First-principles data

DFT-r2SCAN run on Li₄CuAgSb₂ [P4̄m2, No. 115] finished: crystallographic density D_x = 5.46 g cm⁻³, formation energy with respect to competing phases = 21 meV atom⁻¹, cohesive energy per atom = 2.76 eV/atom